{"formula": "cubic Y2O3", "case": "vacancy–Si complex (V(O)–Si(Y)), net charge +2, electron spin 1/2, host Y site with 6 bonds to O averaging 2.28 Å, symmetry close to C1", "xc": "r2SCAN on HSE06 geometries", "net spin magnetization summed over all O sites [electrons]": 0.32, "net spin magnetization summed over all Si sites [electrons]": 0.01, "net spin magnetization summed over all Y sites [electrons]": 0.67}